Compound  Case  Theory  Remark  Result
shorted metal-ferroelectric-metal structure of Pca2_1 Hf₀.₅Zr₀.₅O₂(001) with Ti-terminated TiN(111) as top and bottom electrodes  8 cation planes thick, ordered alloy, rock-salt TiN strained to fit the film, abrupt single-domain model, polarization counted from cubic fluorite, with 1/2 O removed for each outermost cation at its top interface, at the bottom electrode  PBEsol on r²SCAN+rVV10 geometries  the same calculation in r2SCAN+rVV10 missed its lab check; includes any change in the interface's bonding  electron barrier with polarization pointing away from the electrode minus that with it pointing toward the electrode 0.27 eV
short-circuited CoSi₂(111)/wz-Al₀.₇₅Sc₀.₂₅N(0001)/CoSi₂(111) heterostructure with each electrode terminated by its Si plane  8 cation planes thick, ordered alloy with zigzag chains of the rarer cation, fluorite-type CoSi2 strained to fit the film, abrupt single-domain model  PBEsol on r²SCAN+rVV10 geometries  the same calculation in r2SCAN+rVV10 missed its lab check; an electrode reconstructed; includes any change in the interface's bonding  electron barrier with polarization pointing away from the electrode minus that with it pointing toward the electrode -0.42 eV
shorted metal-ferroelectric-metal structure of Pca2_1 Hf₀.₅Zr₀.₅O₂(001) with Mo(110) as top and bottom electrodes  8 cation planes thick, ordered alloy, bcc Mo strained to fit the film, abrupt single-domain model, polarization counted from cubic fluorite, with 1/2 O removed and 1/2 N added for each outermost cation at its top interface, at the top electrode  PBEsol on r²SCAN+rVV10 geometries  the same calculation in r2SCAN+rVV10 missed its lab check; includes any change in the interface's bonding  electron barrier with polarization pointing away from the electrode minus that with it pointing toward the electrode 0.14 eV
a shorted capacitor of wurtzite ZnO (0001) between Rh(111) electrodes  8 cation planes thick, fcc Rh strained to fit the film, abrupt single-domain model  RPBE on r²SCAN+rVV10 geometries  the same calculation in r2SCAN+rVV10 missed its lab check; carriers spilled into the film in r2SCAN+rVV10, so barriers and fields reflect a pinned band edge, not the interface; includes any change in the interface's bonding  electron barrier with polarization pointing away from the electrode minus that with it pointing toward the electrode -0.67 eV
MFM capacitor at 0 V (ferroelectric: tetragonal P4mm PbTiO₃ (001), both electrodes: Pt (001))  25 cation planes thick, ending in TiO2, fcc Pt strained to fit the film, abrupt single-domain model  PBEsol with a finer k-mesh on r²SCAN+rVV10 geometries  the same calculation in r2SCAN+rVV10 missed its lab check; a band edge may be pinned at the Fermi level; includes any change in the interface's bonding  electron barrier with polarization pointing away from the electrode minus that with it pointing toward the electrode 0.45 eV
CoAl(001)/BaTiO₃(001)/CoAl(001) capacitor (P4mm film, Co-terminated electrodes) under short-circuit boundary conditions  16 cation planes thick, ending in TiO2 below and BaO above, CsCl-type CoAl strained to fit the film, abrupt single-domain model, at the bottom electrode  LDA on r²SCAN+rVV10 geometries  the same calculation in r2SCAN+rVV10 missed its lab check; carriers spilled into the film in r2SCAN+rVV10, so barriers and fields reflect a pinned band edge, not the interface; sensitive to spin; includes any change in the interface's bonding  electron barrier with polarization pointing away from the electrode minus that with it pointing toward the electrode 0.55 eV
shorted metal-insulator-metal capacitor with TiN(001) electrodes and a wurtzite Al₀.₆₇Sc₀.₃₃N(0001) dielectric  8 cation planes thick, ordered alloy with zigzag chains of the rarer cation, rock-salt TiN strained to fit the film, abrupt single-domain model  RPBE on r²SCAN+rVV10 geometries  the same calculation in r2SCAN+rVV10 missed its lab check; the electrode is strained by up to 5.6%; a band edge is near the Fermi level in r2SCAN+rVV10, so carriers may spill into the film; includes any change in the interface's bonding  electron barrier with polarization pointing away from the electrode minus that with it pointing toward the electrode 0.97 eV
RuAl(110)/Pca2_1-Hf₀.₅Zr₀.₅O₂(001)/RuAl(110) heterostructure under short-circuit boundary conditions  8 cation planes thick, ordered alloy, CsCl-type RuAl strained to fit the film, abrupt single-domain model, polarization counted from cubic fluorite  spin-polarized r²SCAN+rVV10 on geometries relaxed without spin  the same calculation in r2SCAN+rVV10 missed its lab check; includes any change in the interface's bonding  electron barrier with polarization pointing away from the electrode minus that with it pointing toward the electrode 0.12 eV
shorted metal-ferroelectric-metal structure of Pca2_1 Hf₀.₅Zr₀.₅O₂(001) with W(111) as top and bottom electrodes  8 cation planes thick, ordered alloy, bcc W strained to fit the film, abrupt single-domain model, polarization counted from cubic fluorite  LDA on r²SCAN+rVV10 geometries  the same calculation in r2SCAN+rVV10 missed its lab check; the electrode is strained by up to 6.7%; includes any change in the interface's bonding  electron barrier with polarization pointing away from the electrode minus that with it pointing toward the electrode -0.58 eV
Ir(111)/wz-ZnO(0001)/Ir(111) heterostructure under short-circuit conditions  8 cation planes thick, fcc Ir strained to fit the film, abrupt single-domain model  LDA on r²SCAN+rVV10 geometries  the same calculation in r2SCAN+rVV10 missed its lab check; carriers spilled into the film in r2SCAN+rVV10, so barriers and fields reflect a pinned band edge, not the interface; includes any change in the interface's bonding  electron barrier with polarization pointing away from the electrode minus that with it pointing toward the electrode -0.81 eV
MFM capacitor at 0 V (ferroelectric: tetragonal P4mm BaTiO₃ (001), both electrodes: Al (001))  17 cation planes thick, ending in BaO, fcc Al strained to fit the film, abrupt single-domain model  spin-polarized r²SCAN+rVV10 on geometries relaxed without spin  the same calculation in r2SCAN+rVV10 missed its lab check; an electrode reconstructed; sensitive to spin; carriers spilled into the film in r2SCAN+rVV10, so barriers and fields reflect a pinned band edge, not the interface; rough, as the potential in the film isn't linear; includes any change in the interface's bonding  electron barrier with polarization pointing away from the electrode minus that with it pointing toward the electrode -0.06 eV
a shorted capacitor of polar (Pca21) Hf0.5Zr0.5O2 (111) between Ru(0001) electrodes  6 cation planes thick, ordered alloy, hcp Ru strained to fit the film, abrupt single-domain model, polarization counted from cubic fluorite, with 1/2 O removed for each outermost cation at its top interface, at the top electrode  TASK on r²SCAN+rVV10 geometries  the same calculation in r2SCAN+rVV10 missed its lab check; includes any change in the interface's bonding  electron barrier with polarization pointing away from the electrode minus that with it pointing toward the electrode 0.03 eV
(001)-oriented SrRuO₃/P4mm-PbTiO₃/SrRuO₃ heterostructure with SrO-terminated electrodes under short-circuit boundary conditions  17 cation planes thick, ending in TiO2, cubic perovskite SrRuO3 strained to fit the film, abrupt single-domain model, with Zr in place of all the outermost cations at its top interface, at the top electrode  LDA on r²SCAN+rVV10 geometries  the same calculation in r2SCAN+rVV10 missed its lab check; sensitive to spin; a band edge is near the Fermi level in r2SCAN+rVV10, so carriers may spill into the film; carriers spilled into the film in r2SCAN+rVV10, so barriers and fields reflect a pinned band edge, not the interface; includes any change in the interface's bonding  electron barrier with polarization pointing away from the electrode minus that with it pointing toward the electrode 0.76 eV
shorted metal/AlN/metal structure ((0001)-oriented wurtzite film, Hf(0001) electrodes)  8 cation planes thick, hcp Hf strained to fit the film, single domain  PBEsol with a finer k-mesh on r²SCAN+rVV10 geometries  the same calculation in r2SCAN+rVV10 missed its lab check; an interface reacted; includes any change in the interface's bonding  electron barrier with polarization pointing away from the electrode minus that with it pointing toward the electrode -0.37 eV
FE KNbO₃ (tetragonal, P4mm, (001) orientation) contacted on both sides by TiC(001) electrodes shorted together  16 cation planes thick, ending in NbO2 below and KO above, rock-salt TiC strained to fit the film, abrupt single-domain model, at the top electrode  spin-polarized r²SCAN+rVV10 on geometries relaxed without spin  the same calculation in r2SCAN+rVV10 missed its lab check; the electrode is strained by up to 8.1%; sensitive to the k-mesh; carriers spilled into the film in r2SCAN+rVV10, so barriers and fields reflect a pinned band edge, not the interface; includes any change in the interface's bonding  electron barrier with polarization pointing away from the electrode minus that with it pointing toward the electrode 0.72 eV
a shorted capacitor of wurtzite GaN (0001) between WSi2(110) electrodes  8 cation planes thick, tetragonal WSi2 strained to fit the film, abrupt single-domain model  r²SCAN+rVV10  this method missed its lab check; the electrode is strained by up to 6.1%; an electrode reconstructed; includes any change in the interface's bonding  electron barrier with polarization pointing away from the electrode minus that with it pointing toward the electrode -0.92 eV; change in electron Schottky barrier height on polarization reversal, scaled to a thick film (P away from minus toward the electrode) -0.89 eV; effective screening length -0.029 Å
Al(110)/wz-AlN(0001)/Al(110) heterostructure under short-circuit conditions  8 cation planes thick, fcc Al strained to fit the film, abrupt single-domain model  TASK on r²SCAN+rVV10 geometries  the same calculation in r2SCAN+rVV10 missed its lab check; includes any change in the interface's bonding  electron barrier with polarization pointing away from the electrode minus that with it pointing toward the electrode -0.10 eV
(001)-oriented SrRuO₃/P4mm-BaTiO₃/SrRuO₃ heterostructure with RuO₂-terminated electrodes under short-circuit boundary conditions  17 cation planes thick, ending in BaO, at -2% biaxial strain, cubic perovskite SrRuO3 strained to fit the film, abrupt single-domain model  TASK on r²SCAN+rVV10 geometries  the same calculation in r2SCAN+rVV10 missed its lab check; sensitive to spin; carriers spilled into the film in r2SCAN+rVV10, so barriers and fields reflect a pinned band edge, not the interface; includes any change in the interface's bonding  electron barrier with polarization pointing away from the electrode minus that with it pointing toward the electrode 1.45 eV
TaN(110)/Pca2_1-Hf₀.₅Zr₀.₅O₂(001)/TaN(110) heterostructure under short-circuit boundary conditions  8 cation planes thick, ordered alloy, rock-salt TaN strained to fit the film, abrupt single-domain model, polarization counted from cubic fluorite  LDA on r²SCAN+rVV10 geometries  the same calculation in r2SCAN+rVV10 missed its lab check; includes any change in the interface's bonding  electron barrier with polarization pointing away from the electrode minus that with it pointing toward the electrode 0.61 eV